Calculated properties

r²SCAN gives an O atom (bonded to 1 In and 3 Zn; 2.70 Å from the defect) at interstitial H (charge -1; as H on metal; nearest metals Zn at 1.7 Å, Ga at 1.8 Å, Ga at 3.0 Å, Zn at 3.3 Å and Ga at 3.3 Å) in melt-quenched amorphous InGaZnO4 (quench rate 3 K/ps) (remark: not checked against measurements; a learned potential made the glass; usually not the lowest form at this charge; includes a lasting rearrangement of the glass; without the cell's charged background, about 0.2 eV higher per unit of positive charge; with the core hole its sign may differ) an O 1s BE shift (initial state only) vs. mean O BE of the defect-free film of -0.54 eV and a change in the atom's initial-state O 1s binding energy on introducing the defect of -0.44 eV.